DFT results

According to dielectric-dependent range-separated hybrid r2SCAN, Sn-site S in free-standing 1T-SnS2 single layer (remark: such values missed their lab check) has a (0/-) CTL above the VBM of 2.88 eV, a (0/-) CTL below the CBM of 0.71 eV, a (0/-1) transition level referenced to vacuum of -5.15 eV, a (-/2-) CTL above the VBM of 3.35 eV, a (-/2-) CTL below the CBM of 0.23 eV and a (-1/-2) transition level referenced to vacuum of -4.67 eV.